* Tl3SbS4 [P-1], (001) surface, ending in Tl over S: r2SCAN+rVV10 outward displacement of the outermost Tl atoms relative to the slab centre -0.45 angstrom
* rock-salt TaC [Fm-3m], dilute W solute: r2SCAN (remark: it replaces Ta) dissolution energy at saturation 0.81 eV, ΔV -1.6 Å³ per solute atom
* CaCu₂O₃ [Cmmm], neutral Cu vacancy (V_Cu), Cu-rich: r2SCAN formation energy 2.0 eV
* two-layer pseudowollastonite (monocalcium silicate), neutral Ca vacancy (V_Ca), site 4c at 0.25 0.25 0, Ca-rich: r2SCAN formation energy 11.6 eV